At the r²SCAN on r²SCAN+rVV10 geometries level, a surface C atom (bonded to H and 3 Si; level with the adsorbate-free surface's top heavy atom) beside reacted HBr (split into Br (on Si) and H (on C)) on unterminated 4H-SiC(11-20) surface (coverage 0.93 per nm²) (remark: other products may be lower) shows a net Bader charge of the carbon atom in the ground state of -2.16 e and a final-state Bader charge of C, including the core-hole charge of -2.08 e.
At the HSE06 level, a La–Cl defect pair (La_Zr–Cl_O) in baddeleyite (ZrO2) (charge +1, spin 1/2, on the O site with 3 Zr at a mean 2.09 Å, about C1 symmetry, nucleus: La with 6 O at 2.25 to 2.46 Å and 1 Cl at 2.84 Å, part of the defect, 3.75 Å from the atom with the most spin) (remark: this charge is never the stable one; the isotropic part lacks core polarization) shows an isotropic hyperfine constant a_iso of ¹³⁹La of -0.92 MHz and an axial component T of the ¹³⁹La A-tensor (A∥ = a_iso + 2T) of -0.30 MHz.
At the harmonic transition-state theory on RPBE//rev-vdW-DF2 level, the reaction CoH(PF3)4* → CoH(PF3)3* + PF3* on Si-terminated CoSi2(111) precovered with 2.7 N(CH3)2 per nm² (1.49 nm² cell) (remark: may be too fast, as any rise to the separated fragments isn't counted) shows a common logarithm of the reaction probability per surface collision from the gas phase at 300 °C, layer blocking not included of -25.4.
According to HSE06+rVV10 on r²SCAN+rVV10 geometries, Re/1H-MoTe2 monolayer with one upper-face Te monovacancy (one Re atom, no substrate) (where it lands from above, in a periodic sheet of 62 atoms) has a HOMO energy referenced to vacuum at the atom-bearing face of -5.17 eV and a bottom empty electronic level, measured from the vacuum level on the side where the atom sits of -4.30 eV.
According to rev-vdW-DF2//r²SCAN+rVV10, the reaction Mg(Me2amd)* + F* + H(Me2amd)(g) → Mg(Me2amd)2* + HF(g) (Me2amd = N,N'-dimethylacetamidinate) at a top Mg atom (originally bonded to 5 F) on MgF2(110) (1.58 nm² cell) (remark: not checked against measurements; a state may be metastable; crowded by its periodic images) has a reaction energy for uptake of the ligand of 1.85 eV.
At the rev-vdW-DF2//r²SCAN+rVV10 level, the reaction CH4(g) → CH3* + H* (dissociative adsorption; CH3 goes to the In rest atom and H to the In adatom) at an adatom and the nearest rest atom (bare In and bare In) on clean InN(0001)-2×2 with In adatoms (1.30 nm² cell) (remark: not checked against measurements; its electronic state is in doubt; the path was followed in a higher electronic state) shows a reaction energy relative to the separated reactants of -0.15 eV.
At the r²SCAN on r²SCAN+rVV10 geometries level, a free-standing (001) slab of antipolar orthorhombic (Pbca) HfO2 with 6 cation layers (indexed on a 10.0 × 5.2 × 5.0 Å cell, with 2 HF taken up on each face per 52 Å² cell) (remark: not checked against measurements; the bare film is only metastable) shows an integral adsorption energy per HF, starting from the uncovered film (negative for exothermic uptake) of -2.541 eV.
At the HISS level, Ca on Al's site next to a vacancy of N in wurtzite AlN (P63mc) (net spin 1 μB at charge +1 and 0 μB at charge 0) (remark: such barriers missed their lab check, and real ones can be far lower) shows a non-radiative electron-capture barrier by Marcus theory, starting from charge state +1 of 1.69 eV, a classical hole trapping barrier from configuration-coordinate potential energy curves, defect charge 0 before capture of 0.26 eV and a hole capture barrier from Marcus theory (initial charge state 0) of 0.16 eV.
At the PBEsol level, the band of the bend of OH bonded to two Al (mixed with the bend of CH bonded to two C and Ru; the highest in wavenumber of 3 such; one mode per cell) at the reacting site after the step Ru(chd)(CO)3 → Ru(chd)(CO)2* + CO (chd = 1,3-cyclohexadiene) on OH-terminated α-Al2O3(0001) with 15.3 bridging OH nm⁻² (1.4 nm² cell) (remark: not checked against measurements; the product may have lower forms) shows an out-of-plane IR intensity per cell of 1.4 km/mol.
At the HISS level, V_O near the a-ZrO2/a-SiO2 interface (5.7 Å into the amorphous ZrO2 from interface 2, at a site bonded to 3 Zr) (remark: one site in one model; the glass itself may hold the carrier; the same calculation in HSE06 missed its lab check) shows an Et − Ev (0/-1), a-ZrO2 of 5.34 eV and an Et − Ev (-1/-2), a-ZrO2 of 5.50 eV.
According to RPBE on rescaled PBEsol geometries, the solute element Al at the (110)-oriented free surface of cubic W (Im-3m, No. 229) (unreconstructed, with the step along [1-11], on the vicinal (5 4 -1) surface with terraces 11.6 Å wide, one Al per 8.2 Å of step) (remark: the same calculation in r2SCAN+rVV10 missed its lab check) has a terrace-to-step segregation energy (lowest-energy site on each, positive for enrichment at steps) of 0.17 eV, a change in step formation energy per unit length when Al moves from a terrace site to a step site of -20 meV/Å, a dilute-limit Boltzmann estimate of log10(best step site occupancy/best terrace site occupancy) at 25 °C of 2.8, a dilute-limit Boltzmann estimate of log10(best step site occupancy/best terrace site occupancy) at 200 °C of 1.8 and a dilute-limit Boltzmann estimate of log10(best step site occupancy/best terrace site occupancy) at 400 °C of 1.2.
At the PBEsol on HSE06 geometries level, F on O's site next to Zr on Y's site in cubic Y2O3 (Ia-3) (charge +1, spin 1/2, on the Y site with 6 O at a mean 2.28 Å, about C1 symmetry, nucleus: Y with 6 O at 2.24 to 2.33 Å, 3.62 Å from the atom with the most spin) (remark: hardly checked against measurements for such a metal; the isotropic part lacks core polarization) shows a ⁸⁹Y isotropic hyperfine coupling constant of -4.64 MHz and a ⁸⁹Y dipolar hyperfine coupling constant T (A∥ = A_iso + 2T) of -1.48 MHz.
According to LAK on r²SCAN geometries, a Ga atom (neighbours O at 1.89, 1.93, 2.02 and 2.05 Å; H at 1.56 Å; nearest metal Ga at 3.01 Å; 1.56 Å from the defect) at interstitial H (charge -1; as H on metal; nearest metals Ga at 1.6 Å, Zn at 2.7 Å, Ga at 3.1 Å, Ga at 3.2 Å and Zn at 3.3 Å) in amorphous multicomponent oxide with In, Ga and Zn cations in a mole ratio of 1:4:1 (remark: such values missed their lab check; a learned potential made the glass; usually not the lowest form at this charge) has a nuclear quadrupole coupling constant C_Q of ⁷¹Ga of -31.5 MHz and a ηQ of 0.15.
According to RPBE//rev-vdW-DF2, the reaction RuH2(PF3)4* → RuH2(PF3)3* + PF3* on Ru(0001) precovered with 7.5 O per nm² (1.59 nm² cell) (remark: an earlier saddle may be higher; further bonds break past the saddle) has a transition-state energy referenced to the vapor-phase reactant of 1.73 eV.
According to r²SCAN with HSE06 band edges, a B-on-Se substitution in cubic ordered ZnSe0.25S0.75 (P-43m, No. 215) (an ordered alloy) (remark: a charge may not be stable) has a most positive stable charge state of 5 e.
According to ωB97M-V//r²SCAN+rVV10, CoCp(CO)2 adsorbed on α-cristobalite SiO2(101) with 4.9 Si-CH3 per nm² (coverage 0.61 per nm², intact) (remark: not checked against measurements) has an adsorption energy (negative if bound) of -0.55 eV.
According to RPBE on r²SCAN geometries, Mo migration by the vacancy mechanism in Ni2Al3 (P-3m1) (on Ni's site, paired with a vacancy of Ni) (remark: not checked against measurements) has an impurity–vacancy binding energy (positive if attractive) of 0.80 eV.
At the HSE06 on r²SCAN geometries level, an In atom (bonded to 6 O; 3.97 Å from the defect) at an O vacancy (charge +2; the missing O was bonded to 2 Ga and 2 Zn; nearest metals Ga at 2.1 Å, Zn at 2.2 Å, Zn at 2.5 Å, Ga at 2.6 Å and Ga at 3.4 Å) in amorphous In-Ga-Zn oxide (In:Ga:Zn = 1:2:1) (remark: such values missed their lab check, which had only other elements; a learned potential made the glass) shows a quadrupole coupling constant C_Q of ¹¹⁵In of 280 MHz.
At the r²SCAN+rVV10 level, the band of the Mo-F stretch of F bonded to Al and Mo (mixed with the Al-F stretch of F bonded to Al and Mo; the highest in wavenumber of 3 such; one mode per cell) at the reacting site after the step MoF6 → MoF5* + F* on bare Al(111) (1.1 nm² cell) (remark: not checked against measurements; the product may have lower forms) shows an out-of-plane IR intensity per cell of 0.0 km/mol.
At the r²SCAN+rVV10 on r²SCAN geometries level, the recoil ejection of H from the surface of H-terminated Si(110) with an additional 3.2 H per nm² (kick along the outward normal to the H atom, which has 1 H-Si bond to the surface and is outermost, 1.25 nm² cell at 0 K) (remark: the same calculation in r2SCAN missed its lab check on differences between elements' cohesive energies) shows an energy required to fully detach neutral H without re-optimisation of any atomic positions of 3.83 eV.
According to LC-ωPBE-D3(BJ)/SMD//B3LYP-D4, Y-O bond breaking by F⁻(aq) in Y2O3 modeled as an Y(OH)F(H2O)-OY(OH)2(H2O) cluster (3 further explicit waters, etchant at 1 mol/L, a path on which the metal first binds the new group) (remark: this method missed its lab check; the change with temperature is unreliable; rough, as its top isn't a saddle; the metal has fewer neighbors than in many solids, so may react far more easily than its film; the metal may hold too few waters; ωB97M-V's barriers on metals are below measured ones; forms with a further bridge, which can be much lower, were left out) has a decadic logarithm of the Eyring–Polanyi rate per bond in s⁻¹ at 80 °C with etchant at 1 mol dm⁻³ of 8.3.
According to ωB97M(2) with measured sublimation enthalpies, the reaction CoCp(CO)2(g) + 9/2 chd(g) → Co(s) + 9/2 C6H6(g) + 5/2 C2H4(g) + 2 CO(g) + 2 H2(g) (chd: 1,3-cyclohexadiene) (remark: the same calculation in ωB97M-V missed its lab check) has a reaction enthalpy at 298 K of 1.80 eV.
At the RPBE on rescaled r²SCAN geometries level, phosphorus trapped by the nitrogen vacancy in tetragonal TiAlN2 (I41/amd, No. 141) (P next to 3 Al and 3 Ti, including the vacancy's formation, P taken from P2 gas, removed N referred to the pure element) (remark: not checked against measurements) shows a heat of solution without zero-point correction of 3.77 eV and an energy of solution corrected for zero-point vibrations using r2SCAN frequencies of 3.84 eV.
According to ωB97X-D3(BJ), the transition state of the gas-phase protolysis HfI4 + H2O2 → Hf(OOH)I3 + HI (singlet path) has a length of the developing hydrogen–iodine bond of 1.72 Å and a MBO(H···I) for the bond being formed of 0.73.